Calculated properties

Compound  Symmetry  System  experiment  Method  Remark  E_vac − EF [eV]
(100)-oriented Co2NiCu surface  I-4m2, #119  3.5 Å film  -  DFT-HSE06  doubtful: the run may have ended in a false, metastable or unconverged electronic or spin state  4.26
IrNi5  Cm  (010) surface, 7.6 Å film  -  vdW-DF  -  4.37
MoInO4  Cmmm  (010) surface, 13.6 Å film  -  GAM  -  4.84
(10-10)-oriented Ti3Cu4Si2 surface  P-62m, #189  10.5 Å film  -  HISS  -  3.56
SrMgAg2Ga2  -  thin (10-10)-oriented layer, about 12 Å thick  -  DFT-PBEsol  -  4.20
LaPdGaAl2  -  thin (100)-oriented layer, about 9 Å thick ({100} on the underlying tetragonal axes)  -  DFT (LDA)  -  4.09
(110)-oriented SrB6 surface  Pm-3m, #221  8.9 Å film  SrB6 (Pm-3m): work function 2.7 eV (effective Richardson value, thermionic emission)  TPSS  -  4.78
(110)-oriented FeCo5 surface  P4/mmm, #123  6.9 Å film  -  DFT-HSE06  doubtful: the cells may be in different spin or electronic states, so their differences needn't come from the stated change  4.12
(100)-oriented MgLu2Ge2 surface  P4/mbm, #127  7.1 Å film  -  DFT-r2SCAN  -  3.28
InVO4  -  (001) film, about 7 Å thick, with Se for the outermost O  -  DFT-r2SCAN  -  5.06
RuS  P4/nmm  sheet, 2 layers  -  optB88-vdW  -  4.97
NbTe2  P6_3/mmc, #194  2D form, 3 layers  -  r2SCAN+D3(BJ)  -  4.72
(0001)-oriented Nb3Se4 surface  P6_3/m, #176  3.4 Å film  -  vdW-DF-C09  -  4.39
KNa2P  -  thin (110)-oriented layer, about 8 Å thick (on the ordered crystal's own axes), with In for the outermost Na  -  TASK  -  1.43
ScCoC2  -  thin (100)-oriented layer, about 12 Å thick, with Ir for the outermost Co  -  HISS  -  4.25
Sc3Sb2Te  -  thin (010)-oriented layer, about 12 Å thick ({110} on the underlying cubic axes), with Bi for the outermost Sb  -  DFT-PBEsol  -  4.02
(110)-oriented WRh surface  P4/mmm, #123  5.8 Å film  -  DFT-PBEsol  -  4.74
(110)-oriented MoRh2Zn surface  P4/mmm, #123  5.9 Å film  -  DFT (LDA)  -  4.98
CaGe2  -  thin (11-20)-oriented layer, about 10 Å thick, with Mg for the outermost Ca  -  DFT-PBEsol  -  4.25
(101)-oriented La2Sb surface  P4/nmm, #129  4.1 Å film  -  r2SCAN+SOC  -  2.68
(100)-oriented Y2InSn2 surface  P4/mbm, #127  15.4 Å film  -  DFT (LDA)  -  3.62
(11-20)-oriented VW3CN3 surface  P3m1, #156  5.7 Å film  -  DFT-HSE06  -  4.87
(010)-oriented Ag2Au2AsF surface  Fdd2, #43  10.7 Å film  -  GAM  -  5.49
Mo5Ir4Rh  P4/mmm  (110) surface, 7.7 Å film  -  DFT-PBEsol  -  4.75